Crystal, Symmetry, Case, Functional, Remark, Result
Ca2YSbO6, R3, -, DFT-HSE06, -, ε_∞ 3.48; refraction index 1.87; refractive index anisotropy (Δn) 0.023; R (below E_g) 0.091; electronic polarizability 14.5 Å³ per formula unit
Ge3Se2S, #12, -, r2SCAN + spin-orbit coupling, "The undoped crystal's own electrons and holes change the coefficient by 10 μV/K or more up to 10¹⁸ per cm³ at 300 K, up to 10¹⁹ at 600 K and up to 10¹⁹ at 900 K, and the second set's often at heavier doping and lower temperature too. Those values hang on the gap, and on giving electrons and holes the same relaxation time. r2SCAN can close a real gap. HSE06 gives these bands a gap of 0.15 eV", "σ/τ in the direction of maximum conductivity at zero doping and T = 300 K 0.87 ×10¹⁸ per Ω m s; σ/τ in the direction of maximum conductivity at zero doping and T = 600 K 3.1 ×10¹⁸ per Ω m s; σ/τ in the direction of maximum conductivity at zero doping and T = 900 K 7.0 ×10¹⁸ per Ω m s; σ_2/τ (undoped, 300 K) 0.86 ×10¹⁸ per Ω m s; σ_2/τ (undoped, 600 K) 3.1 ×10¹⁸ per Ω m s; σ_2/τ (undoped, 900 K) 6.8 ×10¹⁸ per Ω m s"
SnCdGeAsP, #1, hole transport, HSE06 + spin-orbit coupling, -, Seebeck coefficient α for a doping density of 1e+18/cm³ at 300 K -24 μV/K; Seebeck coefficient α for a doping density of 1e+19/cm³ at 300 K 143 μV/K; Seebeck coefficient α for a doping density of 1e+20/cm³ at 300 K 74 μV/K; Seebeck coefficient α for a doping density of 1e+21/cm³ at 300 K 31 μV/K
BeAg2GeO4, #82, hole transport, HSE06 + spin-orbit coupling, -, Seebeck coefficient α for a doping density of 1e+18/cm³ at 300 K 779 μV/K; Seebeck coefficient α for a doping density of 1e+19/cm³ at 300 K 581 μV/K; Seebeck coefficient α for a doping density of 1e+20/cm³ at 300 K 383 μV/K; Seebeck coefficient α for a doping density of 1e+21/cm³ at 300 K 188 μV/K